First-principles data

According to DFT (LDA), polar Pca2₁ HfO2 with cation-site fractions of 3.12% Ca and 3.12% Mo (zero external stress, one Hf30CaMoO64 SQS supercell, one domain, index 1 for the long axis and 3 for the polar axis, pointing along P relative to fluorite) (remark: not checked against measurements) has an elastic tensor component C11 of 404 GPa, an elastic tensor component C22 of 402 GPa, an elastic tensor component C33 of 385 GPa, an elastic tensor component C23 of 136 GPa, an elastic tensor component C13 of 127 GPa and an elastic tensor component C12 of 162 GPa.
According to r²SCAN+rVV10, polar orthorhombic (Pca21) Hf0.5Zr0.5O2 with Y on 12.5% of the cation sites and F on 6.25% of the anion sites (stress-free, one quasi-random Hf14Zr14Y4O60F4 cell, single domain, axis 1 the long one and 3 along the polarization as counted from fluorite) (remark: not checked against measurements) has an elastic tensor component C11 of 359 GPa, an elastic tensor component C22 of 378 GPa, an elastic tensor component C33 of 372 GPa, an elastic tensor component C23 of 129 GPa, an elastic tensor component C13 of 111 GPa and an elastic tensor component C12 of 144 GPa.
At the DFT-HSE06 level, polar Pca2₁ HfO2 with cation-site fractions of 3.12% Mg and 6.25% Nb (zero external stress, one Hf29Nb2MgO64 SQS supercell, one domain, index 1 for the long axis and 3 for the polar axis, pointing along P relative to fluorite) (remark: not checked against measurements) shows an elastic tensor component C11 of 352 GPa, an elastic tensor component C22 of 411 GPa, an elastic tensor component C33 of 405 GPa, an elastic tensor component C23 of 128 GPa, an elastic tensor component C13 of 95 GPa and an elastic tensor component C12 of 131 GPa.
According to DFT (LDA), polar Pca2₁ ZrO2 with cation-site fractions of 6.25% Ca and 12.5% Nb (zero external stress, one Zr26Nb4Ca2O64 SQS supercell, one domain, index 1 for the long axis and 3 for the polar axis, pointing along P relative to fluorite) (remark: not checked against measurements) has an elastic tensor component C11 of 368 GPa, an elastic tensor component C22 of 378 GPa, an elastic tensor component C33 of 374 GPa, an elastic tensor component C23 of 134 GPa, an elastic tensor component C13 of 126 GPa and an elastic tensor component C12 of 152 GPa.
At the DFT (LDA) level, polar orthorhombic (Pca21) ZrO2 with Al on 3.12% of the cation sites and V on 3.12% of the cation sites (stress-free, one quasi-random Zr30AlVO64 cell, single domain, axis 1 the long one and 3 along the polarization as counted from fluorite) (remark: not checked against measurements) shows an elastic tensor component C11 of 352 GPa, an elastic tensor component C22 of 373 GPa, an elastic tensor component C33 of 372 GPa, an elastic tensor component C23 of 128 GPa, an elastic tensor component C13 of 115 GPa and an elastic tensor component C12 of 141 GPa.
According to DFT-PBEsol, polar o-HfO2 with 18.8% of the cations replaced by Eu and 4.69% of the O sites left vacant as compensation (zero external stress, one Hf26Eu6O61 SQS supercell, one domain, index 1 for the long axis and 3 for the polar axis, pointing along P relative to fluorite) (remark: not checked against measurements; the polar phase is strongly distorted; a more distorted form of the stress-free polar phase is lower) has an elastic tensor component C11 of 315 GPa, an elastic tensor component C22 of 355 GPa, an elastic tensor component C33 of 351 GPa, an elastic tensor component C23 of 124 GPa, an elastic tensor component C13 of 111 GPa and an elastic tensor component C12 of 129 GPa.
At the DFT-r2SCAN level, polar orthorhombic (Pca21) Hf0.75Zr0.25O2 with Ge on 6.25% of the cation sites (stress-free, one quasi-random Hf23Zr7Ge2O64 cell, single domain, axis 1 the long one and 3 along the polarization as counted from fluorite) (remark: not checked against measurements) shows an elastic tensor component C11 of 276 GPa, an elastic tensor component C22 of 388 GPa, an elastic tensor component C33 of 389 GPa, an elastic tensor component C23 of 132 GPa, an elastic tensor component C13 of 76 GPa and an elastic tensor component C12 of 109 GPa.
At the DFT-PBEsol level, polar orthorhombic (Pca21) Hf0.5Zr0.5O2 with Sc on 3.12% of the cation sites and H on 1.56% of the anion sites (stress-free, one quasi-random Zr16Hf15ScO63H cell, single domain, axis 1 the long one and 3 along the polarization as counted from fluorite) (remark: not checked against measurements) shows an elastic tensor component C11 of 376 GPa, an elastic tensor component C22 of 382 GPa, an elastic tensor component C33 of 375 GPa, an elastic tensor component C23 of 128 GPa, an elastic tensor component C13 of 115 GPa and an elastic tensor component C12 of 148 GPa.
According to r²SCAN+rVV10, polar o-HfO2 with 18.8% of the cations replaced by Pr and 4.69% of the O sites left vacant as compensation (zero external stress, one Hf26Pr6O61 SQS supercell, one domain, index 1 for the long axis and 3 for the polar axis, pointing along P relative to fluorite) (remark: not checked against measurements; the polar phase is strongly distorted) has an elastic tensor component C11 of 349 GPa, an elastic tensor component C22 of 361 GPa, an elastic tensor component C33 of 357 GPa, an elastic tensor component C23 of 136 GPa, an elastic tensor component C13 of 119 GPa and an elastic tensor component C12 of 136 GPa.
At the DFT-PBEsol level, polar Pca2₁ HfO2 with cation-site fractions of 3.12% Al and 3.12% P (zero external stress, one Hf30AlPO64 SQS supercell, one domain, index 1 for the long axis and 3 for the polar axis, pointing along P relative to fluorite) (remark: not checked against measurements; a more distorted form of the stress-free polar phase is lower) shows an elastic tensor component C11 of 323 GPa, an elastic tensor component C22 of 355 GPa, an elastic tensor component C33 of 364 GPa, an elastic tensor component C23 of 127 GPa, an elastic tensor component C13 of 105 GPa and an elastic tensor component C12 of 124 GPa.
According to DFT (LDA), wurtzite GaN with Be on 16.7% of the cation sites and Ge on 16.7% of the cation sites (stress-free, one quasi-random Ga32Be8Ge8N48 cell, single domain) (remark: not checked against measurements) has an elastic tensor component C11 of 369 GPa, an elastic tensor component C12 of 128 GPa, an elastic tensor component C13 of 95 GPa, an elastic tensor component C33 of 409 GPa and an elastic tensor component C44 of 101 GPa.
At the DFT-r2SCAN level, polar orthorhombic (Pca21) ZrO2 with Ba on 3.12% of the cation sites and W on 3.12% of the cation sites (stress-free, one quasi-random Zr30BaWO64 cell, single domain, axis 1 the long one and 3 along the polarization as counted from fluorite) (remark: not checked against measurements) shows an elastic tensor component C11 of 238 GPa, an elastic tensor component C22 of 346 GPa, an elastic tensor component C33 of 334 GPa, an elastic tensor component C23 of 115 GPa, an elastic tensor component C13 of 59 GPa and an elastic tensor component C12 of 92 GPa.
At the DFT-PBEsol level, wurtzite ZnO doped with Sn (2.08% of cation sites), charge-compensated by cation vacancies (2.08% of cation sites) (fully relaxed, single Zn46SnO48 SQS, single domain) (remark: not checked against measurements; the gap is narrow, which makes responses unsure) shows an elastic tensor component C11 of 189 GPa, an elastic tensor component C12 of 116 GPa, an elastic tensor component C13 of 99 GPa, an elastic tensor component C33 of 189 GPa and an elastic tensor component C44 of 35 GPa.
According to DFT (LDA), polar Pca2₁ ZrO2 with cation-site fractions of 3.12% Si and 3.12% Ti (zero external stress, one Zr30SiTiO64 SQS supercell, one domain, index 1 for the long axis and 3 for the polar axis, pointing along P relative to fluorite) (remark: not checked against measurements; the polar phase is strongly distorted) has an elastic tensor component C11 of 308 GPa, an elastic tensor component C22 of 394 GPa, an elastic tensor component C33 of 398 GPa, an elastic tensor component C23 of 136 GPa, an elastic tensor component C13 of 127 GPa and an elastic tensor component C12 of 132 GPa.
At the DFT-r2SCAN level, polar orthorhombic (Pca21) Hf0.5Zr0.5O2 with Ca on 3.12% of the cation sites and Ta on 6.25% of the cation sites (stress-free, one quasi-random Zr15Hf14Ta2CaO64 cell, single domain, axis 1 the long one and 3 along the polarization as counted from fluorite) (remark: not checked against measurements) shows an elastic tensor component C11 of 357 GPa, an elastic tensor component C22 of 392 GPa, an elastic tensor component C33 of 385 GPa, an elastic tensor component C23 of 127 GPa, an elastic tensor component C13 of 104 GPa and an elastic tensor component C12 of 137 GPa.
At the r²SCAN+rVV10 level, wurtzite ZnO doped with Y (4.17% of cation sites), charge-compensated by cation vacancies (2.08% of cation sites) (fully relaxed, single Zn45Y2O48 SQS, single domain) (remark: not checked against measurements) shows an elastic tensor component C11 of 190 GPa, an elastic tensor component C12 of 119 GPa, an elastic tensor component C13 of 106 GPa, an elastic tensor component C33 of 209 GPa and an elastic tensor component C44 of 35 GPa.
At the DFT-r2SCAN level, wurtzite GaN with Nd on 33.3% of the cation sites (stress-free, one quasi-random Ga32Nd16N48 cell, single domain) (remark: not checked against measurements) shows an elastic tensor component C11 of 200 GPa, an elastic tensor component C12 of 109 GPa, an elastic tensor component C13 of 106 GPa, an elastic tensor component C33 of 222 GPa and an elastic tensor component C44 of 47 GPa.
At the DFT-HSE06 level, polar o-ZrO2 co-doped with cation-site Al (3.12%) and anion-site H (1.56%) (zero external stress, one Zr31AlO63H SQS supercell, one domain, index 1 for the long axis and 3 for the polar axis, pointing along P relative to fluorite) (remark: not checked against measurements) shows an elastic tensor component C11 of 335 GPa, an elastic tensor component C22 of 393 GPa, an elastic tensor component C33 of 386 GPa, an elastic tensor component C23 of 128 GPa, an elastic tensor component C13 of 96 GPa and an elastic tensor component C12 of 128 GPa.
At the DFT-PBEsol level, polar o-Hf0.25Zr0.75O2 with 12.5% of the cations replaced by Sc and 3.12% of the O sites left vacant as compensation (zero external stress, one Zr21Hf7Sc4O62 SQS supercell, one domain, index 1 for the long axis and 3 for the polar axis, pointing along P relative to fluorite) (remark: not checked against measurements) shows an elastic tensor component C11 of 303 GPa, an elastic tensor component C22 of 374 GPa, an elastic tensor component C33 of 386 GPa, an elastic tensor component C23 of 130 GPa, an elastic tensor component C13 of 101 GPa and an elastic tensor component C12 of 135 GPa.
At the DFT-HSE06 level, wz-ZnO with a cation-site Co concentration of 25% (fully relaxed, single Zn36Co12O48 SQS, single domain) (remark: not checked against measurements; an electronic state is unsure) shows an elastic tensor component C11 of 211 GPa, an elastic tensor component C12 of 123 GPa, an elastic tensor component C13 of 106 GPa, an elastic tensor component C33 of 214 GPa and an elastic tensor component C44 of 40 GPa.
At the DFT-r2SCAN level, polar Pca2₁ Hf0.5Zr0.5O2 with cation-site fractions of 6.25% Sr and 12.5% Ta (zero external stress, one Hf13Zr13Ta4Sr2O64 SQS supercell, one domain, index 1 for the long axis and 3 for the polar axis, pointing along P relative to fluorite) (remark: not checked against measurements) shows an elastic tensor component C11 of 293 GPa, an elastic tensor component C22 of 369 GPa, an elastic tensor component C33 of 380 GPa, an elastic tensor component C23 of 128 GPa, an elastic tensor component C13 of 92 GPa and an elastic tensor component C12 of 116 GPa.
According to DFT-HSE06, wz-ZnO with a cation-site Mn concentration of 25% (fully relaxed, single Zn36Mn12O48 SQS, single domain) (remark: not checked against measurements; an electronic state is unsure) has an elastic tensor component C11 of 197 GPa, an elastic tensor component C12 of 118 GPa, an elastic tensor component C13 of 105 GPa, an elastic tensor component C33 of 197 GPa and an elastic tensor component C44 of 38 GPa.
At the DFT-PBEsol level, polar o-ZrO2 with 6.25% of the cations replaced by Nd and 1.56% of the O sites left vacant as compensation ((001) film, -2% biaxial strain, Zr30Nd2O63 SQS cell, single domain, axis 1 = long axis, axis 3 ∥ P (fluorite reference)) (remark: not checked against measurements) shows an elastic tensor component C11 of 393 GPa, an elastic tensor component C22 of 352 GPa, an elastic tensor component C33 of 376 GPa, an elastic tensor component C23 of 135 GPa, an elastic tensor component C13 of 133 GPa and an elastic tensor component C12 of 178 GPa.
According to DFT-PBEsol, polar orthorhombic (Pca21) HfO2 with La on 6.25% of the cation sites and compensating vacancies on 1.56% of the O sites, with the dopants filling adjacent cation planes in turn, normal to the polar phase's c axis (stress-free, Hf30La2O63 cell, single domain, axis 1 the long one and 3 along the polarization as counted from fluorite) (remark: not checked against measurements) has an elastic tensor component C11 of 359 GPa, an elastic tensor component C22 of 369 GPa, an elastic tensor component C33 of 353 GPa, an elastic tensor component C23 of 123 GPa, an elastic tensor component C13 of 107 GPa and an elastic tensor component C12 of 144 GPa.
According to DFT (LDA), wurtzite ZnO doped with Sc (12.5% of cation sites), charge-compensated by cation vacancies (6.25% of cation sites) (fully relaxed, single Zn39Sc6O48 SQS, single domain) (remark: not checked against measurements) has an elastic tensor component C11 of 181 GPa, an elastic tensor component C12 of 115 GPa, an elastic tensor component C13 of 97 GPa, an elastic tensor component C33 of 157 GPa and an elastic tensor component C44 of 34 GPa.